compound	system	method	remark	result
amorphous ternary oxide containing indium and zinc in a mole ratio of 5 to 1	In atom (bonded to 5 O; 2.58 Å from the defect) at interstitial H (charge +1; as a hydroxyl; nearest metals In at 2.6 Å, In at 2.7 Å, In at 2.8 Å, In at 2.9 Å and In at 3.1 Å)	DFT-r2SCAN	such values missed their lab check, which had only other elements; a learned potential made the glass	quadrupole coupling C_Q of ¹¹⁵In -201 MHz; field-gradient asymmetry η 0.55
amorphous In-Ga-Zn-O (In:Ga:Zn = 4:1:1)	In atom (bonded to 6 O; 3.91 Å from the defect) at an O vacancy holding two H (charge +2; as one H on metal and a hydroxyl; the missing O was bonded to 4 In; nearest metals In at 2.1 Å, In at 2.3 Å, In at 2.5 Å, In at 2.6 Å and Ga at 3.3 Å)	LAK on r2SCAN geometries	such values missed their lab check, which had only other elements; a learned potential made the glass	quadrupole coupling C_Q of ¹¹⁵In -212 MHz
amorphous In2O3	In atom (bonded to 6 O; 2.99 Å from the defect) at interstitial H (charge +1; as a hydroxyl; nearest metals In at 2.4 Å, In at 2.6 Å, In at 2.7 Å, In at 2.9 Å and In at 3.0 Å)	DFT-r2SCAN	such values missed their lab check, which had only other elements; a learned potential made the glass	quadrupole coupling C_Q of ¹¹⁵In 232 MHz; field-gradient asymmetry η 0.72
amorphous In-Ga-Zn-O (In:Ga:Zn = 3:1:1)	In atom (bonded to 5 O; 3.32 Å from the defect) at an O vacancy with one H 2.7 Å away (charge -1; as H on metal; the missing O was bonded to 2 In and 1 Ga; the metals nearest to the vacant site are In at 1.5 Å, Ga at 1.7 Å, In at 2.9 Å, Zn at 3.2 Å and In at 3.3 Å)	LAK on r2SCAN geometries	such values missed their lab check, which had only other elements; a learned potential made the glass; metals trap two of the electrons, and in HSE06 such forms are almost never as stable as charge +1; includes a lasting rearrangement of the glass	quadrupole coupling C_Q of ¹¹⁵In 153 MHz
amorphous ternary oxide containing indium and gallium in a mole ratio of 1 to 2	In atom (bonded to 5 O at 2.09 to 2.32 Å), defect-free, quenched sample 5	DFT-r2SCAN	such values missed their lab check, which had only other elements; a learned potential made the glass; the sign means little, as η is near 1	quadrupole coupling C_Q of ¹¹⁵In 198 MHz; field-gradient asymmetry η 0.92
amorphous ternary oxide containing indium and gallium in a mole ratio of 2 to 1	In atom (bonded to 6 O; 3.73 Å from the defect) at an O vacancy holding one H (charge +1; as H on metal; the missing O was bonded to 4 In; nearest metals In at 2.0 Å, In at 2.3 Å, In at 2.4 Å, In at 2.5 Å and In at 3.3 Å)	LAK on r2SCAN geometries	such values missed their lab check, which had only other elements; a learned potential made the glass; includes a lasting rearrangement of the glass	quadrupole coupling C_Q of ¹¹⁵In 133 MHz
amorphous In-Ga-Zn-O (In:Ga:Zn = 10:1:1)	In atom (bonded to 5 O at 2.01 to 2.33 Å), defect-free, quenched sample 6	DFT-r2SCAN	such values missed their lab check, which had only other elements; a learned potential made the glass	quadrupole coupling C_Q of ¹¹⁵In -440 MHz; field-gradient asymmetry η 0.70
reduced-density amorphous InGaZnO4 (ρ = 5.24 g cm⁻³)	In atom (bonded to 5 O; 3.12 Å from the defect) at an O vacancy with one H 2.8 Å away (charge -1; as H on metal; the missing O was bonded to 2 Ga and 2 Zn; the metals nearest to the vacant site are Ga at 1.5 Å, Ga at 1.6 Å, Zn at 2.5 Å, Zn at 2.8 Å and Ga at 3.6 Å)	LAK on r2SCAN geometries	such values missed their lab check, which had only other elements; a learned potential made the glass; metals trap two of the electrons, and in HSE06 such forms are almost never as stable as charge +1	quadrupole coupling C_Q of ¹¹⁵In -203 MHz
amorphous In-Zn oxide (In:Zn = 1:1)	In atom (neighbours O at 2.04, 2.04, 2.10, 2.20 and 2.59 Å; nearest metal Zn at 3.00 Å; 2.74 Å from the defect) at an O vacancy (charge +2; the missing O was bonded to 4 In; nearest metals In at 2.6 Å, In at 2.7 Å, In at 2.7 Å, In at 2.8 Å and Zn at 3.4 Å)	DFT-r2SCAN	such values missed their lab check, which had only other elements; a learned potential made the glass; includes a lasting rearrangement of the glass	quadrupole coupling C_Q of ¹¹⁵In 303 MHz; field-gradient asymmetry η 0.46
amorphous In-Ga oxide (In:Ga = 3:1)	In atom (bonded to 6 O; 3.01 Å from the defect) at an O vacancy holding two H (charge +2; as one H on metal and a hydroxyl; the missing O was bonded to 2 In and 2 Ga; nearest metals Ga at 1.8 Å, In at 2.4 Å, Ga at 2.4 Å, In at 2.4 Å and Ga at 3.4 Å)	LAK on r2SCAN geometries	such values missed their lab check, which had only other elements; a learned potential made the glass; the sign means little, as η is near 1	quadrupole coupling C_Q of ¹¹⁵In 337 MHz
amorphous ternary oxide containing indium and zinc in a mole ratio of 2 to 1	In atom (bonded to 6 O; 3.71 Å from the defect) at interstitial H (charge -1; as H on metal; nearest metals In at 1.8 Å, In at 2.1 Å, In at 2.4 Å, Zn at 3.0 Å and Zn at 3.1 Å)	HSE06 on r2SCAN geometries	such values missed their lab check, which had only other elements; a learned potential made the glass; usually not the lowest form at this charge	quadrupole coupling C_Q of ¹¹⁵In 290 MHz
amorphous In-Ga-Zn oxide (In:Ga:Zn = 1:3:2)	In atom (bonded to 4 O and 1 H; to 6 O without the defect; 1.91 Å from the defect) at interstitial H (charge -1; as H on metal; nearest metals Ga at 1.8 Å, In at 1.9 Å, Ga at 3.1 Å, Ga at 3.3 Å and Ga at 3.3 Å)	HSE06 on r2SCAN geometries	such values missed their lab check, which had only other elements; a learned potential made the glass; usually not the lowest form at this charge; includes a lasting rearrangement of the glass	quadrupole coupling C_Q of ¹¹⁵In -293 MHz